Calculations on a C atom (bonded to 3 H and Al; C-Al 1.99 Å; one of 2 alike) of intact adsorbed AlMe3 on α-cristobalite SiO2(101) with 4.9 single silanols per nm² (coverage 0.61 per nm²) with PBEsol ΔSCF on r²SCAN+rVV10 geometries (remark: not checked against measurements) yield a shift in C 1s binding energy from that of C bonded to 3 H and Al in gaseous trimethylaluminum (TMA) of -0.94 eV.